An unsupported (110) film with a thickness of 0.42 nm, made of AlRh (Pm-3m) (2 atomic layers, 300 K, current along [001]) was studied in r2SCAN (remark: not checked against measurements), where its ballistic conductance per width G/W at -0.2 eV relative to the Fermi level equals 5.47 G₀/nm, its ballistic conductance per width G/W at -0.1 eV relative to the Fermi level equals 5.14 G₀/nm, its ballistic conductance per width G/W at +0.1 eV relative to the Fermi level equals 4.64 G₀/nm and its ballistic conductance per width G/W at +0.2 eV relative to the Fermi level equals 4.77 G₀/nm.

An unsupported (111) film with a thickness of 0.73 nm, made of Mo (Im-3m) (8 atomic layers, with 5.8 F atoms/nm² adsorbed in an ordered layer on the top face, 300 K, current along [1-21]) was studied in RPBE on rescaled r²SCAN geometries (remark: not checked against measurements), where its ballistic conductance per width G/W at -0.2 eV relative to the Fermi level equals 5.41 G₀/nm, its ballistic conductance per width G/W at -0.1 eV relative to the Fermi level equals 6.04 G₀/nm, its ballistic conductance per width G/W at +0.1 eV relative to the Fermi level equals 5.12 G₀/nm and its ballistic conductance per width G/W at +0.2 eV relative to the Fermi level equals 3.10 G₀/nm.

An unsupported (111) film with a thickness of 1.89 nm, made of ScAl3 (Pm-3m) (8 atomic layers, with 3.5 O atoms/nm² adsorbed in an ordered layer on the top face, 300 K, current along [10-1]) was studied in RPBE on rescaled r²SCAN geometries (remark: not checked against measurements), where its ballistic conductance per width G/W at -0.2 eV relative to the Fermi level equals 9.83 G₀/nm, its ballistic conductance per width G/W at -0.1 eV relative to the Fermi level equals 8.49 G₀/nm, its ballistic conductance per width G/W at +0.1 eV relative to the Fermi level equals 7.80 G₀/nm and its ballistic conductance per width G/W at +0.2 eV relative to the Fermi level equals 8.72 G₀/nm.

Within RPBE on rescaled r²SCAN geometries, an unsupported (10-10) film with a thickness of 3.05 nm, made of Ru (P63/mmc) (26 atomic layers, both faces Ru-terminated and cut 0.78 Å above the next layer, 300 K, current along [1-210]) (remark: not checked against measurements; functionals differ widely on its moments) is found to have a ballistic conductance per width G/W at -0.2 eV relative to the Fermi level of 51.0 G₀/nm, a ballistic conductance per width G/W at -0.1 eV relative to the Fermi level of 50.6 G₀/nm, a ballistic conductance per width G/W at +0.1 eV relative to the Fermi level of 48.9 G₀/nm and a ballistic conductance per width G/W at +0.2 eV relative to the Fermi level of 51.8 G₀/nm.

Within r2SCAN, a free-standing 1.86 nm thick (100) film of Au (Fm-3m) (9 atomic layers, 300 K, current along [011]) (remark: not checked against measurements) is found to have a ballistic conductance per width G/W at -0.2 eV relative to the Fermi level of 20.6 G₀/nm, a ballistic conductance per width G/W at -0.1 eV relative to the Fermi level of 20.5 G₀/nm, a ballistic conductance per width G/W at +0.1 eV relative to the Fermi level of 20.8 G₀/nm and a ballistic conductance per width G/W at +0.2 eV relative to the Fermi level of 21.6 G₀/nm.

Within RPBE on rescaled PBEsol geometries, an unsupported (100) film with a thickness of 1.18 nm, made of Pt (Fm-3m) (6 atomic layers, 300 K, current along [001]) (remark: not checked against measurements) is found to have a ballistic conductance per width G/W at -0.2 eV relative to the Fermi level of 27.4 G₀/nm, a ballistic conductance per width G/W at -0.1 eV relative to the Fermi level of 25.4 G₀/nm, a ballistic conductance per width G/W at +0.1 eV relative to the Fermi level of 19.9 G₀/nm and a ballistic conductance per width G/W at +0.2 eV relative to the Fermi level of 18.2 G₀/nm.

A free-standing 1.35 nm thick (110) film of Rh (Fm-3m) (10 atomic layers, 300 K, current along [1-10]) was studied in r2SCAN (remark: not checked against measurements; magnetic here, unlike the bulk, perhaps spuriously; functionals differ widely on its moments), where its ballistic conductance per width G/W at -0.2 eV relative to the Fermi level equals 28.5 G₀/nm, its ballistic conductance per width G/W at -0.1 eV relative to the Fermi level equals 27.6 G₀/nm, its ballistic conductance per width G/W at +0.1 eV relative to the Fermi level equals 25.0 G₀/nm and its ballistic conductance per width G/W at +0.2 eV relative to the Fermi level equals 25.2 G₀/nm.

An unsupported (111) film with a thickness of 1.07 nm, made of AlNi (Pm-3m) (13 atomic layers, both faces Al-terminated, with 7.1 Cl atoms/nm² adsorbed in an ordered layer on the top face, 300 K, current along [10-1]) was studied in r2SCAN (remark: not checked against measurements), where its ballistic-limit G/W equals 9.25 G₀/nm, its ballistic electrical conductance divided by cross-section area equals 0.668 ×10¹⁵ S/m², its bulk-normalized ballistic conductance per area equals 0.649, its electrical conductivity normalized to the bulk value for the same constant relaxation time equals 0.505 and its ballistic conductance ratio G/G_clean (same crystallographic direction) equals 0.982.

Within RPBE on rescaled r²SCAN geometries, an unsupported (001) film with a thickness of 0.7 nm, made of Ni2Si (Pnma) (12 atomic layers, both faces Ni-terminated and cut 0.64 Å above the next Si layer, 300 K, current along [010]) (remark: not checked against measurements) is found to have a ballistic conductance per width G/W at -0.2 eV relative to the Fermi level of 5.84 G₀/nm, a ballistic conductance per width G/W at -0.1 eV relative to the Fermi level of 5.72 G₀/nm, a ballistic conductance per width G/W at +0.1 eV relative to the Fermi level of 6.46 G₀/nm and a ballistic conductance per width G/W at +0.2 eV relative to the Fermi level of 7.44 G₀/nm.

An unsupported (111) film with a thickness of 1.08 nm, made of RhSi (P213) (16 atomic layers, unlike faces with the top one Rh-terminated and cut 0.81 Å above the next Si layer, 300 K, current along [10-1]) was studied in r2SCAN (remark: not checked against measurements), where its ballistic conductance per width G/W at -0.2 eV relative to the Fermi level equals 2.69 G₀/nm, its ballistic conductance per width G/W at -0.1 eV relative to the Fermi level equals 3.18 G₀/nm, its ballistic conductance per width G/W at +0.1 eV relative to the Fermi level equals 1.87 G₀/nm and its ballistic conductance per width G/W at +0.2 eV relative to the Fermi level equals 0.792 G₀/nm.

A free-standing 0.67 nm thick (110) film of W (Im-3m) (3 atomic layers, 300 K, current along [001]) was studied in RPBE on rescaled r²SCAN geometries (remark: not checked against measurements), where its ballistic conductance per width G/W at -0.2 eV relative to the Fermi level equals 13.8 G₀/nm, its ballistic conductance per width G/W at -0.1 eV relative to the Fermi level equals 12.8 G₀/nm, its ballistic conductance per width G/W at +0.1 eV relative to the Fermi level equals 10.8 G₀/nm and its ballistic conductance per width G/W at +0.2 eV relative to the Fermi level equals 10.8 G₀/nm.

A free-standing 1.7 nm thick (100) film of CuAl2 (I4/mcm) (17 atomic layers, both faces Al-terminated and cut 1.09 Å above the next Al layer, 300 K, current along [010]) was studied in PBEsol on rescaled r²SCAN geometries (remark: not checked against measurements), where its ballistic-limit G/W equals 18.1 G₀/nm, its ballistic electrical conductance divided by cross-section area equals 0.822 ×10¹⁵ S/m², its bulk-normalized ballistic conductance per area equals 0.861 and its electrical conductivity normalized to the bulk value for the same constant relaxation time equals 0.759.

Within PBEsol + non-self-consistent spin-orbit coupling on rescaled r²SCAN geometries, an unsupported (110) film with a thickness of 0.64 nm, made of AlIr (Pm-3m) (3 atomic layers, with 7.9 O atoms/nm² adsorbed in an ordered layer on the top face, 300 K, current along [1-10]) (remark: not checked against measurements) is found to have a ballistic conductance per width G/W at -0.2 eV relative to the Fermi level of 3.66 G₀/nm, a ballistic conductance per width G/W at -0.1 eV relative to the Fermi level of 3.56 G₀/nm, a ballistic conductance per width G/W at +0.1 eV relative to the Fermi level of 3.49 G₀/nm and a ballistic conductance per width G/W at +0.2 eV relative to the Fermi level of 3.31 G₀/nm.

An unsupported (111) film with a thickness of 1.74 nm, made of CoSi2 (Fm-3m) (17 atomic layers, both faces Si-terminated and cut 1.53 Å above the next Si layer, 300 K, current along [1-21]) was studied in PBEsol on rescaled r²SCAN geometries (remark: not checked against measurements), where its ballistic-limit G/W equals 16.9 G₀/nm, its ballistic electrical conductance divided by cross-section area equals 0.755 ×10¹⁵ S/m², its bulk-normalized ballistic conductance per area equals 0.922 and its electrical conductivity normalized to the bulk value for the same constant relaxation time equals 0.778.

An unsupported (100) film with a thickness of 0.68 nm, made of AlMo3 (Pm-3n) (5 atomic layers, both faces Al/Mo-terminated, 300 K, current along the more conductive in-plane <100> axis) was studied in r2SCAN (remark: not checked against measurements; magnetic here, unlike the bulk, perhaps spuriously; functionals differ widely on its moments), where its ballistic-limit G/W equals 6.14 G₀/nm, its ballistic electrical conductance divided by cross-section area equals 0.699 ×10¹⁵ S/m², its bulk-normalized ballistic conductance per area equals 1.21, its electrical conductivity normalized to the bulk value for the same constant relaxation time equals 1.20 and its max(Gup, G_down)/G_total in the ballistic limit equals 50 %.

An unsupported (110) film with a thickness of 3 nm, made of Ir (Fm-3m) (22 atomic layers, 300 K, current along [001]) was studied in r2SCAN (remark: not checked against measurements), where its ballistic conductance per width G/W at -0.2 eV relative to the Fermi level equals 46.1 G₀/nm, its ballistic conductance per width G/W at -0.1 eV relative to the Fermi level equals 48.5 G₀/nm, its ballistic conductance per width G/W at +0.1 eV relative to the Fermi level equals 50.9 G₀/nm and its ballistic conductance per width G/W at +0.2 eV relative to the Fermi level equals 52.6 G₀/nm.

Within PBEsol, a free-standing 0.2 nm thick (110) film of CoAl (Pm-3m) (1 atomic layer, 300 K, current along [1-10]) (remark: not checked against measurements) is found to have a ballistic-limit G/W of 4.53 G₀/nm, a ballistic electrical conductance divided by cross-section area of 1.76 ×10¹⁵ S/m², a bulk-normalized ballistic conductance per area of 4.03, an electrical conductivity normalized to the bulk value for the same constant relaxation time of 5.89 and a majority-spin ballistic conductance fraction G_maj/(G_maj + G_min) of 54 %.

An unsupported (110) film with a thickness of 0.63 nm, made of AlRu (Pm-3m) (3 atomic layers, with 7.9 Cl atoms/nm² adsorbed in an ordered layer on the top face, 300 K, current along [001]) was studied in PBEsol on rescaled r²SCAN geometries (remark: not checked against measurements; functionals differ widely on its moments; the adsorbed atoms are so close that they probably repel and overlap), where its ballistic-limit G/W equals 7.80 G₀/nm, its ballistic electrical conductance divided by cross-section area equals 0.958 ×10¹⁵ S/m², its bulk-normalized ballistic conductance per area equals 0.748, its electrical conductivity normalized to the bulk value for the same constant relaxation time equals 0.566 and its ballistic conductance ratio G/G_clean (same crystallographic direction) equals 0.883.

Within PBEsol on rescaled r²SCAN geometries, an unsupported (010) film with a thickness of 1.08 nm, made of PtSi (Pnma) (6 atomic layers, 300 K, current along [100]) (remark: not checked against measurements) is found to have a ballistic conductance per width G/W at -0.2 eV relative to the Fermi level of 5.30 G₀/nm, a ballistic conductance per width G/W at -0.1 eV relative to the Fermi level of 5.28 G₀/nm, a ballistic conductance per width G/W at +0.1 eV relative to the Fermi level of 5.71 G₀/nm and a ballistic conductance per width G/W at +0.2 eV relative to the Fermi level of 4.97 G₀/nm.

An unsupported (010) film with a thickness of 0.4 nm, made of Ru2Si (Pnma) (2 atomic layers, 300 K, current along [100]) was studied in RPBE on rescaled r²SCAN geometries (remark: not checked against measurements; very sensitive to the Fermi level), where its ballistic-limit G/W equals 2.75 G₀/nm, its ballistic electrical conductance divided by cross-section area equals 0.526 ×10¹⁵ S/m², its bulk-normalized ballistic conductance per area equals 1.05 and its electrical conductivity normalized to the bulk value for the same constant relaxation time equals 1.14.

An unsupported (111) film with a thickness of 0.69 nm, made of Al (Fm-3m) (3 atomic layers, with 7.3 N atoms/nm² adsorbed in an ordered layer on the top face, 300 K, current along [1-21]) was studied in RPBE on rescaled r²SCAN geometries (remark: not checked against measurements), where its ballistic-limit G/W equals 8.18 G₀/nm, its ballistic electrical conductance divided by cross-section area equals 0.901 ×10¹⁵ S/m², its bulk-normalized ballistic conductance per area equals 0.607, its electrical conductivity normalized to the bulk value for the same constant relaxation time equals 0.370 and its ballistic conductance ratio G/G_clean (same crystallographic direction) equals 0.752.

An unsupported (110) film with a thickness of 0.68 nm, made of MoSi2 (I4/mmm) (3 atomic layers, 300 K, current along [1-1-1]) was studied in PBEsol + non-self-consistent spin-orbit coupling on rescaled r²SCAN geometries (remark: not checked against measurements), where its ballistic-limit G/W equals 5.30 G₀/nm, its ballistic electrical conductance divided by cross-section area equals 0.605 ×10¹⁵ S/m², its bulk-normalized ballistic conductance per area equals 3.91 and its electrical conductivity normalized to the bulk value for the same constant relaxation time equals 2.62.

Within PBEsol + non-self-consistent spin-orbit coupling on rescaled r²SCAN geometries, an unsupported (001) film with a thickness of 1.18 nm, made of NbAs (I41md) (8 atomic layers, unlike faces with the top one Nb-terminated, with 8.3 N atoms/nm² adsorbed in an ordered layer on the top face, 300 K, current along the more conductive in-plane <100> axis) (remark: not checked against measurements) is found to have a ballistic conductance per width G/W at -0.2 eV relative to the Fermi level of 8.07 G₀/nm, a ballistic conductance per width G/W at -0.1 eV relative to the Fermi level of 8.05 G₀/nm, a ballistic conductance per width G/W at +0.1 eV relative to the Fermi level of 5.12 G₀/nm and a ballistic conductance per width G/W at +0.2 eV relative to the Fermi level of 4.53 G₀/nm.

Within r2SCAN, an unsupported (100) film with a thickness of 1.79 nm, made of NiSi (Pnma) (28 atomic layers, both faces Si-terminated and cut 0.87 Å above the next Ni layer, 300 K, current along [001]) (remark: not checked against measurements) is found to have a ballistic-limit G/W of 9.97 G₀/nm, a ballistic electrical conductance divided by cross-section area of 0.431 ×10¹⁵ S/m², a bulk-normalized ballistic conductance per area of 0.859 and an electrical conductivity normalized to the bulk value for the same constant relaxation time of 0.412.